compound  space group  case  method  lattice strain perpendicular to the (001) planes [%]
HfFePd6  P4/mmm  -0.8% biaxial strain in the (001) plane  PBEsol  0.946
In2 Mg5 Pd1  I4/mmm  -0.5% equibiaxial strain in (001)  r2SCAN  0.594
Ag2 In1 Sb1 Se4  I-4m2  +0.5% equibiaxial strain in (001)  r2SCAN  -0.424
Cu1 P4 Pd3 Sr2  P-4m2  +3% equibiaxial strain in (001)  r2SCAN  -2.928
chalcopyrite cadmium silicon phosphide  -  +0.75% equibiaxial strain in (001)  HSE06  -0.905
Mn2SnGe  I4mm  +2% biaxial strain in the (001) plane  r2SCAN  -1.399
As1 Cs2 P1 Sr2  P4mm  -0.75% equibiaxial strain in (001)  HSE06  0.613
Se3 Sn4 Ta4 Te1  I4mm  -2% equibiaxial strain in (001)  r2SCAN+D3(BJ)  0.777